Calculated properties

Within LAK on r2SCAN geometries, an O atom (bonded to 1 In and 2 Ga at 1.83 to 2.15 Å) in amorphous In-Ga oxide (In:Ga = 1:2) (defect-free, quenched sample 2) (remark: such values missed their lab check; a learned potential made the glass) is found to have a ¹⁷O C_Q of 5.89 MHz.

In/1H-MoSe₂ monolayer with one upper-face Se monovacancy (one In atom, no substrate) (at the highest point of the minimum-energy path through the sheet) was studied in r2SCAN+rVV10, where its z coordinate relative to the sheet's mid-plane equals -1.13 angstrom, its Bader charge of In equals 0.79 e, its atomic moment of indium by Hirshfeld analysis equals 0.04 μ_B, its total spin moment M_tot equals 1 μ_B, its shortest In-Se distance equals 2.38 angstrom and its shortest In-Mo distance equals 2.61 angstrom.

Within RPBE+D4, diffusion of the Al vacancy along the coincidence interface of NiAl(110) with two sheets of graphene (matched at 9:20 surface cells, rotated by 30°, graphene strained by 0.8% and -1.2%) (remark: the same calculation in r2SCAN missed its lab check; an idealized interface) is found to have a segregation energy referenced to the identical defect in bulk NiAl (negative values favor segregation) of 0.11 eV.

Within optB88-vdW//rev-vdW-DF2, CCHCCHCHO(a) → CCHCCHCO(a) + H(a) on the Ru(0001) facet (remark: the same calculation in rev-vdW-DF2 missed its lab check) is found to have a forward barrier Ea,fwd, referenced to the adsorbed reactant of 0.27 eV.

A C atom (in C7H10Ru; bonded to 2 H and 2 C) of the adsorbed product of the step Si-H* + Ru(EtCp)(dmpd) → Si-Ru(EtCp)* + Hdmpd (dmpd = 2,4-dimethylpentadienyl) on hydrogen-passivated Si(100)-2×1 surface with a single H on every dimer atom (adsorbed at a surface density of 0.85 × 10¹⁴ per cm²) was studied in r2SCAN on r2SCAN+rVV10 geometries (remark: the product may have lower forms), where its Bader effective charge of carbon in the ground state equals 0.10 e, its Bader atomic charge q(C) in the core-hole final state, hole charge counted equals -1.07 e and its Bader electrons gained by the adsorbate upon core-hole creation (overestimates the charge transfer) equals 0.28.

Within r2SCAN, C at a vacancy trap on the Si sublattice of titanium silicide (TiSi₂) [Fddd] (C coordination: 3 Si + 1 Ti) is found to have a minimum C-Si distance of 1.92 angstrom, a minimum C-Ti distance of 2.47 angstrom and a C offset from the closest perfect-lattice Si position (a vacancy) of 1.70 angstrom.

Within PBEsol ΔSCF on HSE06 geometries, a Si atom (bonded to 3 O at 1.66 to 1.76 Å and 2 C at 2.02 to 2.12 Å; bonded to the added C; 1.2 Å into the amorphous SiO2 from the interface at the C face (000-1) of 4H-SiC) at interstitial C (charge 0; 0.4 Å into the amorphous SiO2 from the interface at the C face (000-1) of 4H-SiC) in a stack of SiO2 on the polar faces of 4H-SiC (model 3) (remark: atoms' shifts narrowly missed their lab check; one small model of the interface; a lower structure may be missing; the frozen core made Si's shifts 12% too large in test molecules; includes this model's interface dipole) is found to have a final-state contribution to the Si 2p core-level shift relative to the mean line inside defect-free 4H-SiC of 0.60 eV.

Within RPBE on r2SCAN geometries, the γ-line for a rigid shift of 1/6[11-2] on the (111) plane of Au [Fm-3m] (remark: not checked against measurements) is found to have an unstable stacking energy, atoms relaxed only perpendicular to the fault plane of 66.1 mJ/m² and a generalized stacking fault energy (GSFE) at the end of the slip path, relaxed only normal to the fault plane of 25.5 mJ/m².

an N dangling bond (backed by two Si) with added H near the interface of SiO2 on Si3N4 (6.0 Å deep in a-Si₃N₄, measured from interface 2) was studied in HSE06 (remark: one site in one model; shallow levels aren't counted; a lower structure may be missing), where its stable charge q between the valence and conduction band edges of a-Si₃N₄ equals 0.00 e.

The band of the bend of NH bonded to two Si (the lower in wavenumber of 2 such; one mode per cell) at the reacting site before the step N-H* + SiMe3Cl → N-SiMe2Cl* + CH4 on β-Si₃N₄(0001) covered with NH₂ (6.0 nm⁻²) and NH (6.0 nm⁻²) (1.5 nm² per periodic cell) was studied in PBEsol (remark: such values missed their lab check in r2SCAN+rVV10; less sure, as it couples to atoms that were held), where its harmonic normal-mode frequency equals 837 cm⁻¹.

Within ωB97M-V/SMD//B3LYP-D4 with no outer waters, [In(NCS)(H₂O)₅]2+ in water (octahedral, singlet, ligand bound by 1 N; ligand, in any protonation state: thiocyanate) is found to have an ε_HOMO of -9.155 eV, an energy of the lowest unoccupied molecular orbital (which may be diffuse) of -0.059 eV, a continuum-model energy of solvation of -1052.6 kJ mol⁻¹ and a dipole moment (origin at the center of mass) of 23.83 D.

Within HISS, V_O plus 2 N replacing 2 neighboring O, near the a-HfO₂/a-In₂O₃ heterointerface (2.4 Å deep in a-In₂O₃, measured from interface 1) (remark: one site in one model; the glass itself may hold the carrier; a nearby site is lower; a lower state of another sort isn't counted; the same calculation in HSE06 missed its lab check) is found to have a (+3/+2) charge transition level above the a-In₂O₃ VBM of 2.04 eV.

dissociation of adsorbed CH₃CHO into CH₃CO* and H* on Si-terminated CoSi₂(111) was studied in rev-vdW-DF2 (remark: not checked against measurements), where its surface reaction energy ΔE, each adsorbate in its own cell equals -0.21 eV.

the ionizing electron–H₂NCH₂CH₂NH₂ collision producing NH₂CH₂CH₂ + NH₂⁺ + 2e in the gas phase (parent molecule: ethylenediamine) was studied in B2GP-PLYP-D3(BJ)//ωB97X-D3(BJ) (remark: this method's mean absolute error is over its lab check's limit), where its thermochemical reaction threshold ΔE(0 K) equals 14.64 eV.

NF₂ on the hydroxylated (0001) face of alpha-phase Al₂O₃ bearing 15.3 bridging OH nm⁻² (undissociated, 0.73 molecules/nm²) was studied in HSE06-D3//r2SCAN+rVV10 (remark: not checked against measurements), where its adsorption energy E_ads (negative = exothermic) equals -0.18 eV.

Within RPBE, As diffusion along the Σ9 (221)[1-10] symmetric tilt grain boundary in fcc Cu (remark: the same calculation in r2SCAN missed its lab check) is found to have a migration barrier of the As_Cu–V_Cu complex in the [1-10] direction of 0.36 eV, a migration barrier of the As_Cu–V_Cu complex in the [11-4] direction of 0.56 eV, an arsenic interstitial or interstitialcy migration barrier in the [1-10] direction of 0.33 eV and an arsenic interstitial or interstitialcy migration barrier in the [11-4] direction of 0.40 eV.

Within ωB97M-V//ωB97X-D3(BJ), the fragmentation pathway [RuF₂(CO)]⁺ → RuF(CO) + [F]⁺ (gas phase) (remark: not checked against measurements) is found to have a ΔE of dissociation at 0 K of 12.41 eV.

Within rev-vdW-DF2, an adlayer of atomic Br on Si-terminated Mo3Si(110) (1.35 nm² cell) (remark: the surface itself rearranges) is found to have a work function at a coverage of 10.3 per nm² of 5.06 eV and a mean atoms-in-molecules (Bader) net charge per adsorbate at 10.3 per square nanometre of -0.51 e.

An O atom (bonded to 1 In and 2 Ga; 3.31 Å from the defect) at an O vacancy holding two H (charge +2; as one H on metal and a hydroxyl; the missing O was bonded to 3 In and 1 Ga; nearest metals Ga at 1.9 Å, In at 2.3 Å, In at 2.4 Å, In at 2.6 Å and In at 3.5 Å) in low-density amorphous InGaZnO₄ (5.53 g/cm³) was studied in r2SCAN (remark: such values missed their lab check; a learned potential made the glass; includes a lasting rearrangement of the glass), where its ¹⁷O C_Q equals 4.42 MHz and its electric-field-gradient (EFG) asymmetry η equals 0.38.

An O atom (neighbours Ga at 1.87 Å (which has 4 O), Zn at 1.96 Å (4 O), In at 2.20 Å (5 O); H at 2.24 Å; 2.24 Å from the defect) at an O vacancy holding two H (charge +1; as two H on metals; the missing O was bonded to 1 In, 1 Ga and 1 Zn; nearest metals Zn at 1.7 Å, Ga at 2.0 Å, In at 2.3 Å, Ga at 2.8 Å and Zn at 3.6 Å) in amorphous In-Ga-Zn-O (In:Ga:Zn = 2:1:1) was studied in HSE06 on r2SCAN geometries (remark: a learned potential made the glass; the structure isn't a minimum in HSE06; this form is never the stable one in HSE06), where its s contribution to the local spin moment in the PAW sphere equals 0.003 electrons and its p-orbital spin population in the atom's PAW sphere equals 0.092 electrons.

Within ωB97X-D3(BJ), gaseous InEt⁻ (doublet, anion of: ethylindium) (remark: more diffuse functions might bind the anion more) is found to have a stockholder (Hirshfeld) charge on In of -0.52 e, a Hirshfeld fragment charge of C2H5 of -0.48 e, a spin population (Hirshfeld) of the indium atom of 0.88 and a Hirshfeld spin population on the ethyl ligand of 0.11.

the aqueous-phase hydrolysis of the Si-Ge linkage by water in the SiH₂(GeH₃)-GeH₃ cluster representing SiGe (associative reaction in pure water with 3 more waters included explicitly) was studied in ωB97M-V/SMD//B3LYP-D4 (remark: this method missed its lab check; ωB97M-V's barriers for Ge and SiGe are far above those from measured etch rates), where its effective activation Gibbs energy at 25 °C (maximum rise above the lowest preceding minimum, reactants included) equals 115.2 kJ mol⁻¹ and its log10 of the Eyring rate constant per bond (s⁻¹) in pure water at 25 °C equals -7.4.

Within RPBE on r2SCAN geometries, the (112) coherent twin boundary in Ta [Im-3m] (after lateral sliding from ideal registry, at +3% strain along the plane normal, accounting for work done against the constant tensile load) (remark: not checked against measurements) is found to have a fault energy per unit area of 203 mJ/m².

Within ωB97M-V with measured sublimation enthalpies and rev-vdW-DF2's formation energy of the solid, the reaction 1/2 [Cu(Me-amd)]2(g) + 3 Al(CH3)3(g) → CuAl2(s) + Al(Me-amd)(CH3)2(g) + 7 CH3(g) (Me-amd: N,N'-dimethylacetamidinate) (remark: this method missed its lab check) is found to have a reaction enthalpy at 298 K of 9.84 eV.

Within r2SCAN-D4//ωB97X-D3(BJ), gaseous n-C6H14 (name: hexane) (remark: this method's mean absolute error is over its lab check's limit) is found to have a vertical ionization energy of 10.19 eV.

The initial uptake of bis(cyclopentadienyl)ruthenium after the inhibitor acetic acid (100 Pa; a layer with a one-molecule gap in each cell wherever it stays, which leaves SiOCH with none) on bare Ru(0001) vs. methylated a-SiO₂ as a SiOCH model (2.8 nm⁻² Si-CH₃, 1.4 nm⁻² OH) (precursor supplied at 10 Pa) was studied in transition-state theory on rev-vdW-DF2//r2SCAN+rVV10 (no better than guessing on published processes) (remark: this method missed its lab check on sticking probabilities; first steps on ideal surfaces, not a film's selectivity; one patch of a glass that a learned potential made; the slab may have a lower form; this approach missed its lab check on selectivity; uptake on Ru(0001) is rough; uptake on SiOCH may be too low), where its lg of the substrate-to-substrate uptake rate ratio, Ru(0001) divided by SiOCH, T = 150 °C equals -10.7, its lg of the substrate-to-substrate uptake rate ratio, Ru(0001) divided by SiOCH, T = 250 °C equals -9.6 and its lg of the substrate-to-substrate uptake rate ratio, Ru(0001) divided by SiOCH, T = 350 °C equals -8.6.

The reaction AsH3(g) → AsH2* + H* (dissociative adsorption; AsH2 goes to the Al atom and H to the As atom) at two bonded surface atoms (bare Al and bare As) on bare AlAs(110) surface (in-plane supercell area 1.36 nm²) was studied in r2SCAN+rVV10 (remark: not checked against measurements), where its adsorption energy before reaction (negative if bound) equals -0.82 eV, its reaction energy relative to the separated reactants equals -0.26 eV and its product energy referenced to the separated reactants, at the energetically preferred site found equals -0.82 eV.

Within ωB97M-V//ωB97X-D3(BJ), the gas-phase reaction SO₂Br⁻ → SOBr⁻ + O (remark: not checked against measurements; a ground state's spin is unsure) is found to have a ΔE of dissociation at 0 K of 5.85 eV.

the reactant complex of the gas-phase oxidative addition Ru(chd)(CO)2 + SiH2Cl2 → RuH(SiHCl2)(chd)(CO)2 (singlet; chd: 1,3-cyclohexadiene) was studied in ωB97X-D3(BJ), where its relative entropy at 298 K and 1 bar (vs. separated reactants) equals -173.9 J/(mol K), its Ru–Cl distance for the extra bond between the two reactants equals 2.56 angstrom, its Ru–Cl Mayer BO (additional inter-reactant bond) equals 0.34 and its Hirshfeld fragment charge (first reactant) equals -0.07 e.

MoCl adsorbed on Mo(321) with an Si precoverage of 16.2 nm⁻² (slab cell with a surface area of 1.11 nm²) was studied in RPBE//rev-vdW-DF2 (remark: the same calculation in rev-vdW-DF2 missed its lab check on clean surfaces; an adsorbed state may be short-lived), where its E_ads − E_ads(clean surface), positive if weaker equals 0.28 eV.

Within HSE06 + Boltzmann transport with a constant mean free path, Zr2Zn [I4/mmm] (r2SCAN structure) (remark: the same calculation in r2SCAN missed its lab check; the lattice has imaginary phonons at 295 K in one or more functionals) is found to have an ordinary RH at 295 K (H ∥ a, low-field limit, negative if electron-like) of -4.66 ×10⁻¹⁰ m³/C, an ordinary part of the weak-field Hall coefficient at 295 K for H//c (RH < 0 if electron-like) of -2.27 ×10⁻¹⁰ m³/C and a direction-averaged initial slope dρ_H/dB of the ordinary Hall resistivity at 295 K (negative if electron-like) of -3.87 ×10⁻¹⁰ m³/C.

Within r2SCAN, h-BN-like Al₀.₇₅Sc₀.₂₅N with 8.33% Ga substitution on the cation sublattice, layers constrained to be planar (film constrained in plane to the (0001) net of the wurtzite phase, equibiaxial strain -3%, alloy modeled by one Al₃₂Sc₁₂Ga₄N₄₈ SQS) (remark: not checked against measurements) is found to have a ΔE relative to the wurtzite film of 555.7 meV per formula unit.